Computed values

- Ta4BN (I-4m2, No. 119): SevenNet-l3i5 (machine-learned potential) lowest zone-center optical phonon frequency (negative if imaginary) 108.5 1/cm
- Hg2Br3I (Cm, No. 8): BEEF-vdW lowest zone-center optical phonon frequency (negative if imaginary) 12.19 1/cm
- Y3Pt2Zn (P4/mmm, No. 123): GGA-PBEsol lowest zone-center optical phonon frequency (negative if imaginary) 60.69 1/cm
- ReAlSi (P4/nmm, No. 129): r2SCAN meta-GGA lowest zone-center optical phonon frequency (negative if imaginary) 142.1 1/cm, average κL at 300 K 23.35 W/(m·K), phonon thermal conductivity perpendicular to the c-axis at 300 K 26.12 W/(m·K), c-axis κ_lat at 300 K 17.82 W/(m·K), average κL at 300 K (isotopically pure) 23.64 W/(m·K)
- TaVRu2 (P4/mmm): MACE-MPA-0 (machine-learned potential) lowest zone-center optical phonon frequency (negative if imaginary) 69.18 1/cm
- Zr4AlSn (I422, No. 97): GGA-PBEsol lowest zone-center optical phonon frequency (negative if imaginary) 71.12 1/cm, ρph(300 K) in the ab plane 46.91 μΩ cm, phonon-limited electrical resistivity ρc at 300 K 37.77 μΩ cm, e-ph coupling constant 0.404, electronic mean free path ℓ at 300 K 3.943 nm
- Tl2SiSe3 (P-1, No. 2), -0.8% biaxial strain in the (001) plane: GGA-PBEsol lowest zone-center optical phonon frequency (negative if imaginary) 24.59 1/cm
- Nb5Mo (Cmmm, No. 65), -2.4% uniaxial strain along [010]: HSE06 hybrid DFT (remark: doubtful: differences from other cells or methods may come from unequal k-meshes, smearings or other settings) lowest zone-center optical phonon frequency (negative if imaginary) 122.7 1/cm